Calculated properties

DFT (PBEsol) gives the (0 0 1) cubic Nb surface (space group Im3̄m, no. 229) (19.6 Å film) a work function of 3.68 eV. When it is measured, the work function is 4.02 eV (bcc, single crystal, (001) face).

DFT-LDA predicts that the (0001) surface of ilmenite-type MgGeO3 (space group R-3) (13.8 Å film) has an electron affinity of 2.21 eV.